Simulation summary

| crystal | symmetry | system | theory | remark | result |
|---|---|---|---|---|---|
| zinc-blende GaP | F-43m | Ga on P's site, charge -2, atom: P with 4 Ga at 2.33 to 2.39 Å, 3.9 Å from the defect | r2SCAN ΔSCF | such values missed their lab check, which had only other elements; one k-point can split like atoms by about 0.3 eV | P 2p core-level shift relative to the perfect crystal -0.67 eV; initial-state P 2p binding-energy shift with respect to the pristine crystal -0.65 eV; screening contribution to the P 2p binding-energy shift with respect to the pristine crystal -0.02 eV |
| undercoordinated Ge atom (three bonds to Si, one dangling bond) near the boundary between SiO₂ and the (001) surface of relaxed Si₀.₇₅Ge₀.₂₅ | - | 0.5 Å into the Si0.75Ge0.25 from interface 2, total charge 0, reaction: Ge• + HF → Ge-F + H | r2SCAN | one path at one site in one model; not checked against measurements | relative energy of the initial state (zero: separated neutral dangling bond and HF gas molecule) -0.27 eV; transition-state energy, ETS, with the bare neutral dangling bond and HF in the gas phase as the energy zero 1.66 eV; formation energy of the final state from the neutral dangling bond and gas-phase HF 1.29 eV; total-energy change from separated reactants to separated products 1.34 eV |
| elementary step SiH₃Cl* → SiH₃* + Cl* on the Si termination of Mo₃Si(110) at 5.9 nm⁻² I precoverage | - | surface cell area 1.35 nm² | harmonic transition-state theory on optB88-vdW//rev-vdW-DF2 | the same calculation in rev-vdW-DF2 missed its lab check on clean surfaces' barriers; an adsorbed state may be short-lived | log10 kb (s⁻¹ per site, unit coverages) at 300 °C 10.8 |
| wurtzite ZnO(101̄0) bearing 11.9 F per nm² after fluorination | - | O atom (bonded to H and C; donating an H bond to O) of intact adsorbed acetic acid, surface coverage 0.75 nm⁻² | r2SCAN ΔSCF on r2SCAN+rVV10 geometries | not checked against measurements; the surface is metastable, as it has a lower form | ΔBE(O 1s) vs. O bonded to H and C in AcOH(g) -0.75 eV; O 1s CLS, initial-state component, relative to O bonded to H and C in AcOH(g) 1.12 eV; O 1s CLS final-state component relative to gas-phase AcOH O bound to H and C -1.87 eV |
| amorphous Ga-Zn-O with Ga:Zn = 1:1 | - | O atom (bonded to 2 Ga and 1 Zn; 2.94 Å from the defect) at an O vacancy with one H 2.4 Å away (charge -1; as H on metal; the missing O was bonded to 1 Ga and 2 Zn; the metals nearest to the vacant site are Ga at 1.4 Å, Zn at 1.6 Å, Zn at 1.7 Å, Ga at 3.3 Å and Ga at 3.4 Å) | r2SCAN | such values missed their lab check; a learned potential made the glass; metals trap two of the electrons; the sign means little, as η is near 1 | ¹⁷O quadrupole coupling C_Q (eQV_zz/h) -3.88 MHz; electric field gradient asymmetry parameter 0.94 |
| cubic Y2O3 | Ia-3 | Ca on Y's site next to Si on Y's site, charge -1, spin 1/2, on the Y site with 6 O at a mean 2.28 Å and the Y site with 6 O at a mean 2.28 Å, about C1 symmetry, nucleus: O with 1 Si at 1.66 Å and 3 Y at 2.52 to 2.68 Å, 2.66 Å from the atom with the most spin | DD-PBE0 on HSE06 geometries | this charge is never the stable one | isotropic hyperfine interaction with the oxygen-17 nucleus -33.9 MHz; electron–nuclear dipolar coupling constant T for ¹⁷O (A∥ = A_iso + 2T) -1.92 MHz; ¹⁷O NQCC -4.02 MHz; local spin population from Voronoi analysis 0.051 electrons |
| gas-phase protolysis TaH(NH2)2Cp2 + NH3 → Ta(NH2)3Cp2 + H2 | - | - | ωB97X-D3(BJ) | - | Ta-N bond length in the first product (bond formed by the reaction) 2.05 Å; MBO(Ta–N) for the new bond in the first product 1.15; q_Ta (Hirshfeld, product 1) 0.63 e; d(H–H) of the new bond in the second product 0.76 Å; Mayer BO (new H-H bond, product 2) 1.00 |
| InN (indium(III) nitride) | - | Sr_{In}, chemical potentials referenced to the elemental phases | r2SCAN with HSE06 band edges | an unsure finite-size correction; not checked against measurements | defect formation energy E^f for a mid-gap Fermi level 0.76 eV; q minimizing the formation energy E_f(q) at EF = Eg/2 above the VBM 0.00 e |
| amorphous In-Ga-O with In:Ga = 2:1 | - | O atom (neighbours Ga at 1.86 Å (which has 4 O), In at 2.12 Å (6 O), In at 2.14 Å (5 O); 2.58 Å from the defect) at interstitial H (charge -1; as H on metal; nearest metals In at 1.8 Å, In at 1.8 Å, Ga at 3.0 Å, Ga at 3.1 Å and In at 3.3 Å) | r2SCAN ΔSCF | not checked against measurements; a learned potential made the glass; usually not the lowest form at this charge; without the cell's charged background, about 0.2 eV higher per unit of positive charge | ΔBE(O 1s) relative to the O mean in the defect-free film -0.68 eV |
| a shorted capacitor of polar (Pca21) Hf0.5Zr0.5O2 (001) between Ti-ended TiN(111) electrodes | - | 8 cation planes thick, ordered alloy, rock-salt TiN strained to fit the film, abrupt single-domain model, polarization counted from cubic fluorite, polarized from bottom to top, with one O vacancy in the outermost layer at the top interface, one per 79 Å², neutral cell, planes counted from the interface that the polarization points away from | r2SCAN+rVV10 | not checked against measurements; the film became distorted at an interface | layer-projected DOS at the Fermi energy, cation layer 3 0.0017 per eV per cation; layer-projected DOS at the Fermi energy, cation layer 4 0.00029 per eV per cation; layer-projected DOS at the Fermi energy, cation layer 6 0.020 per eV per cation |
| corundum (aluminium oxide) | - | Mo_{Al}, charge +1, spin 1, about C1 symmetry, nucleus: Al with 6 O at 1.85 to 1.97 Å, 3.27 Å from the atom with the most spin | HSE06 | the isotropic part lacks core polarization | principal ²⁷Al hyperfine coupling of smallest magnitude 5.76 MHz; ²⁷Al principal hyperfine constant Aii (middle in magnitude) 5.97 MHz; aluminum-27 A-tensor principal value with the largest magnitude 8.28 MHz |
| Pd (palladium) | #225 | tensile loading in the [100] direction, uniaxial stress state | r2SCAN | not checked against measurements; a lower, probably false magnetic state was set aside; approximate; only a few wavevectors were tested | Cauchy stress at the first lattice instability (elastic type) 5.19 GPa; nominal tensile strain at the onset of instability 7.0 % |
| bare Pt(111) | - | ordered monolayer of the phosphonic acid C4H11O3P (R-PO(OH)2 → RPO3H* + ½ H2, R = butyl) | optB88-vdW on rev-vdW-DF2 geometries | this kind of calculation missed its lab check; at one density or more, includes a rearrangement of the surface | optimal packing density among 3.75, 4.28 and 5 (lowest energy per molecule) 3.75 molecules/nm² |
| gaseous RuH(PF3)4 | - | name: hydridotetrakis(trifluorophosphine)ruthenium | G0W0@ωB97X-D3(BJ)//ωB97X-D3(BJ) | not checked against measurements | ionisation energy of occupied level 1, counted from the highest, degenerate levels grouped 8.0 eV; ionisation energy of occupied level 2, counted from the highest, degenerate levels grouped 10.4 eV; ionisation energy of occupied level 3, counted from the highest, degenerate levels grouped 10.6 eV; ionisation energy of occupied level 4, counted from the highest, degenerate levels grouped 10.6 eV; ionisation energy of occupied level 5, counted from the highest, degenerate levels grouped 10.9 eV; ionisation energy of occupied level 6, counted from the highest, degenerate levels grouped 11.2 eV |
| NbC (niobium(IV) carbide) | #225 | tin diffusion via vacancies, substitutional on the Nb site, paired with V_Nb | PBEsol on r2SCAN geometries | not checked against measurements; the ideal crystal is unstable in this method; an upper bound; activation energies built on it missed their lab check | barrier to long-range 3D migration 5.01 eV; energy of the highest solute–vacancy exchange transition state above the lowest-energy solute–vacancy pair 1.86 eV |
| (2×1)-reconstructed diamond(100), dimer atoms each terminated by one H | - | etch step (*C)2(*CH)CH + HCl(g) → (*C)(*CH)CHCl + *CH (HCl breaking the C-C back bond), 1.01 nm² surface cell | r2SCAN+rVV10 | - | out-of-plane dipole change per cell at the transition state (relative to the surface before reaction, positive outwards) -0.58 e Å; out-of-plane dipole change per cell with the reaction products still adsorbed (relative to the surface before reaction, positive outwards) -0.20 e Å |
| amorphous In-Zn-O with In:Zn = 1:1 | - | Zn atom (with a share of the trapped electrons; neighbours O at 1.86, 1.99 and 2.01 Å; nearest metal In at 2.66 Å; 5.62 Å from the defect) at interstitial H (charge -1; as a hydroxyl; nearest metals In at 2.5 Å, In at 2.7 Å, In at 2.8 Å, In at 2.8 Å and In at 3.1 Å) | LAK on r2SCAN geometries | such values missed their lab check; a learned potential made the glass; it may ionize in a larger cell; metals trap two of the electrons, and in HSE06 such forms are almost never as stable as charge +1 | ⁶⁷Zn quadrupole coupling constant (C_Q) -23.4 MHz; electric field gradient asymmetry parameter 0.21 |
| Mn-substituted SiGe (F-43m, Si-site dopant fraction 6.25%, dopant concentration 1.5×10²¹ cm⁻³) | - | ordered alloy supercell, periodic charge-neutral doping, pristine r2SCAN lattice constants, SOC not included | HSE06 on r2SCAN geometries | not checked against measurements; its carriers are neither clearly free nor bound; the valence band edge is ill-defined | majority-spin VB edge shift (doped − undoped), lowest split level -0.621 eV; spectral weight of the lowest component of the split valence band maximum in the majority-spin channel 39 %; doping-induced valence-band-edge shift ΔEv for the second-lowest split component (majority spin) 0.912 eV; spectral weight of the 2nd-lowest sublevel of the split VB edge for majority spin 56 % |
| MgO (magnesia) | - | Na_{Mg}–Hᵢ pair, charge 0, Cs symmetry, local vibrational mode: the 2nd highest of 3, a bend or wag of H across its bond to O | r2SCAN | - | ω_harm 1173 cm^-1; ω_harm (defect H → D) 857 cm^-1 |
| acetylacetone (enol) adsorbed on Ge(110), with one H on each top Ge atom | - | adsorbed as the whole molecule, 0.74 per square nanometre | r2SCAN+rVV10 | not checked against measurements | E_ads (negative for stable adsorption) -0.41 eV |
| RuTi | Pm-3m | Y on Ru's site | r2SCAN | not checked against measurements; may not be converged with the cell's size | dissolution energy of Y with elemental bulk Y and Ru as reference states 4.77 eV |
| InP (indium(III) phosphide) | #216 | P vacancy at the P core of the 30° Shockley partial, Burgers vector 1/6⟨112⟩, line along ⟨110⟩, glide plane (111), core structure: glide set, with its core atoms paired along the line, one defect per 16.7 Å of line | HSE06 on r2SCAN geometries | not checked against measurements; includes the potential of a charged line, which depends on the cell | charge transition level ε(+1/-1) at the dislocation core, relative to the bulk VBM 0.60 eV |
| N_O + F near the interface of amorphous HfO₂ on amorphous In₂O₃ | - | d_int = 0.6 Å (in a-In₂O₃, from interface #1) | HSE06 | one site in one model; its depth differs with its charge | net spin polarization N↑ − N↓ in charge state 0 0.00 Bohr magnetons |
| SiH₃N(CH₃)₂ adsorbed on the silicon-terminated (112) face of tetragonal MoSi₂ already covered with 5.6 iodine atoms per square nanometer | - | surface cell area 1.24 nm² | rev-vdW-DF2 | this method missed its lab check on clean surfaces; the surface itself rearranges; the layer rearranges into a higher form than its reference, and a lower one may exist; the search may have missed a lower arrangement of the layer | adsorption energy (negative values indicate binding) -0.38 eV; adsorption energy difference from the bare surface (positive if weaker) 0.90 eV |
| amorphous In-Zn-O with In:Zn = 2:1 | - | O atom (of a hydroxyl; neighbours In at 2.08 Å (which has 5 O), In at 2.10 Å (5 O); H at 0.997 Å; 1.0 Å from the defect) at interstitial H (charge +1; as a hydroxyl; nearest metals Zn at 2.5 Å, In at 2.6 Å, In at 2.7 Å, In at 3.1 Å and Zn at 3.1 Å) | HSE06 on r2SCAN geometries | such values missed their lab check; a learned potential made the glass; includes a lasting rearrangement of the glass; the sign means little, as η is near 1 | ¹⁷O quadrupole coupling C_Q (eQV_zz/h) 5.72 MHz; electric field gradient asymmetry parameter 0.80 |
| CH3CH2OH adsorbed on Ru(0001) precovered with 5.9 CH3 per nm² | - | 1.02 nm² cell | optB88-vdW//rev-vdW-DF2 | the same calculation in rev-vdW-DF2 missed its lab check on clean surfaces | adsorption energy (negative values indicate binding) -0.69 eV |
| interstitially dissolved F in the subsurface region of RhAl(110) terminated by Al and Rh | - | least tightly bound of 8 adsorbed F per cell (10.6 per nm²), incorporated at its most favorable site 2.15 to 4.3 Å into the slab, with the others kept on the surface | rev-vdW-DF2 | the layer reconstructs the surface, and other reconstructions may be lower; metastable, as a structure with a displaced host atom lies over 1 eV lower | vertical position of F above the clean surface's outermost atoms -2.54 Å; distance between F and the closest Al atom 1.75 Å; distance from F to its nearest F neighbor in the adlayer 4.97 Å; q_Bader(F) -0.89 e |
| O-deficient site (V_O) with added H close to the a-HfO₂/a-SiO₂ interface | - | d_int = 1.5 Å (in a-SiO₂, from interface #1) | HSE06 | one site in one model; shallow levels aren't counted; the passivant doesn't stay bonded at the defect; the defect moves or rebonds away from this site; includes a wider rearrangement of the stack; its depth differs with its charge | equilibrium trap charge state with EF at Ev of a-HfO₂ 3 e; stable defect charge for the Fermi level at the bottom of the conduction band of amorphous HfO₂ -1 e |
| zinc blende boron arsenide | - | Ge_{B}, lowest-energy configuration for each charge state | HSE06 | not checked against measurements | defect relaxation volume in charge state +1 at EF = E_VBM 16.2 Å³; relaxation volume for q = +1, EF at the CBM 15.2 Å³; dE_f/dε_∥ ((001) biaxial strain, tension positive, charge state +1, EF = E_VBM) -224 meV/%; formation energy strain slope, uniaxial tension ∥ [110], q = +1, EF − E_VBM = 0 -110 meV/% |
| Q³ α-cristobalite SiO₂(101) surface (4.9 SiOH nm⁻²) | - | band of the O-H stretch of OH bonded to Si (one mode per cell) at the reacting site before the step Ga-O-H* + HfCl4 → Ga-O-HfCl3* + HCl (earlier: GaMe3 binds at O-H and loses Me as CH4, then H2O replaces the grafted group's Me with OH, releasing CH4 (twice)), cell area 1.6 nm² | rev-vdW-DF2 | not checked against measurements | infrared band strength per cell for out-of-plane polarisation 2.0 km/mol |
| amorphous In-Ga-Zn oxide (In:Ga:Zn = 5:1:6) | - | O atom (bonded to 2 In and 1 Zn; to 3 In and 1 Zn without the defect; 3.02 Å from the defect) at interstitial H (charge +1; as a hydroxyl; nearest metals Zn at 2.2 Å, In at 2.5 Å, Zn at 2.5 Å, In at 2.5 Å and In at 2.6 Å) | r2SCAN | not checked against measurements; a learned potential made the glass; without the cell's charged background, about 0.2 eV higher per unit of positive charge; with the core hole its sign may differ | O 1s XPS binding energy shift (initial-state approximation) referenced to the mean of all O sites in the defect-free film 0.04 eV; defect-induced initial-state shift in the O 1s binding energy of the same atom -0.21 eV |
| V_O + S near the interface of o-Hf₀.₅Zr₀.₅O₂(100) on amorphous SiO₂ | - | 0.3 Å from interface 1, on the orthorhombic Hf₀.₅Zr₀.₅O₂ side | HSE06 | one site in one model; not checked against measurements | dissociation energy for release of a free S atom, defect charge q = +2 in both initial and final states 1.16 eV; dissociation energy for release of a free S atom, defect charge q = +1 in both initial and final states 2.83 eV; dissociation energy for release of a free S atom, defect charge q = 0 in both initial and final states 3.73 eV; dissociation energy for release of a free S atom, defect charge q = -1 in both initial and final states 3.39 eV; binding energy (positive if bound) relative to a free S atom (Fermi level at mid-gap of orthorhombic Hf0.5Zr0.5O2) 1.58 eV; binding energy (positive if bound) relative to a free S atom (Fermi level at the CBM of orthorhombic Hf0.5Zr0.5O2) 2.88 eV |